Simulation summary

1. α-Al2O3 in R-3c, vacancy of O next to a vacancy of O, charge -1, spin 1/2, about Ci symmetry, nucleus: Al with 3 O at 1.88 to 2.06 Å, with the most spin, mean of 2 alike: r2SCAN on HSE06 geometries e²qQ/h of ²⁷Al -13.5 MHz, Voronoi spin population of the atom 0.185 electrons